Within r2SCAN+rVV10, K2Se2 in P-62m is found to have a density of 2.90 g/cm³, an energy above competing phases of -20 meV/atom and a cohesive energy of 2.92 eV/atom. Ru7Ta in P-6m2 was studied in r2SCAN, where its density equals 13.16 g/cm³, its energy above competing phases equals 39 meV/atom, its cohesive energy equals 6.60 eV/atom and its states at Fermi level equals 1.02 per eV per atom. Within r2SCAN+rVV10, α-PbO2-type GeO2 in Pbcn is found to have a density of 6.38 g/cm³, an energy above competing phases of 33 meV/atom and a cohesive energy of 5.12 eV/atom. As measured, GeO2 (amorphous) has a density of 3.638 g/cm³. As measured, GeO2 (tetragonal, P42/mnm) has a cohesive energy of 4.9919 eV per atom (0 K). Within optB86b-vdW, TaOI2 in C2/m is found to have a density of 6.95 g/cm³ and an energy above competing phases of -14 meV/atom. Within r2SCAN, Pt48Rh6Re12N in C2/m (spin-paired calculation) is found to have a density of 20.35 g/cm³, a cohesive energy of 6.05 eV/atom and a states at Fermi level of 0.808 per eV per atom. Within r2SCAN, Al3CuHf2 in R-3m is found to have a density of 8.48 g/cm³, an energy above competing phases of -25 meV/atom, a cohesive energy of 5.10 eV/atom and a states at Fermi level of 0.58 per eV per atom. Within r2SCAN, Co2MnGe in Cmcm is found to have a density of 8.77 g/cm³, an energy above competing phases of 53 meV/atom, a cohesive energy of 4.36 eV/atom and a states at Fermi level of 0.36 per eV per atom. Sc16NiMg7O32 in P-43m was studied in r2SCAN0, where its density equals 3.67 g/cm³ and its energy above competing phases equals 63 meV/atom. Within r2SCAN+rVV10, Nb2TaTe6 in C2/m is found to have a density of 7.85 g/cm³, an energy above competing phases of 10 meV/atom, a cohesive energy of 4.60 eV/atom and a states at Fermi level of 0.35 per eV per atom. Within r2SCAN+U, TiNiLi2O4 in P2/m is found to have a density of 4.27 g/cm³ and an energy above competing phases of 38 meV/atom. Within r2SCAN, V5B6 in Cmmm (spin-paired calculation) is found to have a density of 5.59 g/cm³, a cohesive energy of 6.39 eV/atom and a states at Fermi level of 0.342 per eV per atom. Within r2SCAN, η-Ta2N3 is found to have a density of 13.49 g/cm³, an energy above competing phases of 55 meV/atom, a cohesive energy of 7.29 eV/atom and a states at Fermi level of 0.26 per eV per atom. Within r2SCAN, Rh2Y3Si3 in Cmcm is found to have a density of 6.05 g/cm³, an energy above competing phases of 2 meV/atom, a cohesive energy of 5.71 eV/atom and a states at Fermi level of 0.47 per eV per atom. Within r2SCAN, Bi4B6O15 in C2/c is found to have a density of 7.35 g/cm³, an energy above competing phases of 1 meV/atom and a cohesive energy of 5.67 eV/atom. Within r2SCAN, zinc-blende ZnPo is found to have a density of 7.20 g/cm³, an energy above competing phases of -308 meV/atom and a cohesive energy of 2.14 eV/atom. In the lab, ZnPo (F-43m) shows a density of 7.2 g/cm³ (sphalerite). Within r2SCAN, IrYNaO4 in Pnma is found to have a density of 7.18 g/cm³, an energy above competing phases of 65 meV/atom, a cohesive energy of 5.51 eV/atom and a states at Fermi level of 0.22 per eV per atom. Au2BaF8 in I-4 was studied in r2SCAN, where its density equals 6.31 g/cm³, its energy above competing phases equals -126 meV/atom and its cohesive energy equals 3.55 eV/atom. ordered W0.5Mo0.5 in Cmmm was studied in r2SCAN, where its density equals 14.72 g/cm³, its energy above competing phases equals 7 meV/atom, its cohesive energy equals 6.80 eV/atom and its states at Fermi level equals 0.46 per eV per atom. Within r2SCAN, Pd21Sc2P6 in Fm-3m is found to have a density of 9.60 g/cm³, an energy above competing phases of 17 meV/atom, a cohesive energy of 4.59 eV/atom and a states at Fermi level of 0.29 per eV per atom. Ga3ZnAc in I4mm was studied in r2SCAN+rVV10, where its density equals 8.04 g/cm³, its energy above competing phases equals -7 meV/atom, its cohesive energy equals 3.50 eV/atom and its states at Fermi level equals 0.26 per eV per atom. Sr3Rh2Sn2 in Pbcm was studied in r2SCAN, where its density equals 6.17 g/cm³, its energy above competing phases equals -22 meV/atom, its cohesive energy equals 3.94 eV/atom and its states at Fermi level equals 0.43 per eV per atom. PtBi8Si7O28 in P1 was studied in r2SCAN, where its density equals 6.84 g/cm³, its energy above competing phases equals 96 meV/atom and its cohesive energy equals 5.13 eV/atom. Within r2SCAN, Cd5Te4Se in P3m1 is found to have a density of 5.63 g/cm³, an energy above competing phases of 14 meV/atom and a cohesive energy of 2.29 eV/atom. Sr2CuO2Cl in R-3m was studied in r2SCAN+rVV10, where its density equals 4.05 g/cm³, its energy above competing phases equals 30 meV/atom and its cohesive energy equals 4.92 eV/atom. Within r2SCAN, MnNi6As in Fm-3m is found to have a density of 8.92 g/cm³, an energy above competing phases of 53 meV/atom, a cohesive energy of 4.40 eV/atom and a states at Fermi level of 0.56 per eV per atom. Within r2SCAN, Ir2Ga in Pnma is found to have a density of 17.85 g/cm³, an energy above competing phases of 80 meV/atom, a cohesive energy of 5.91 eV/atom and a states at Fermi level of 0.67 per eV per atom. Within r2SCAN, Nb2Mg3O8 in C2/c is found to have a density of 4.48 g/cm³, an energy above competing phases of 29 meV/atom and a cohesive energy of 6.10 eV/atom. HfLu4N5 in I4/mmm was studied in r2SCAN, where its density equals 12.27 g/cm³, its energy above competing phases equals 22 meV/atom, its cohesive energy equals 6.81 eV/atom and its states at Fermi level equals 0.12 per eV per atom. Cu2SrAs2 in I4/mmm was studied in r2SCAN, where its density equals 6.38 g/cm³, its energy above competing phases equals 11 meV/atom, its cohesive energy equals 3.66 eV/atom and its states at Fermi level equals 0.35 per eV per atom. IrY2O6 in P21/c was studied in r2SCAN, where its density equals 6.60 g/cm³, its energy above competing phases equals 38 meV/atom and its cohesive energy equals 6.07 eV/atom. GaLi4Ge in Amm2 was studied in r2SCAN, where its density equals 3.15 g/cm³, its energy above competing phases equals 21 meV/atom, its cohesive energy equals 2.53 eV/atom and its states at Fermi level equals 0.12 per eV per atom. GaLaTe2 in Pmc21 was studied in r2SCAN, where its density equals 6.05 g/cm³, its energy above competing phases equals 57 meV/atom, its cohesive energy equals 4.06 eV/atom and its states at Fermi level equals 0.09 per eV per atom.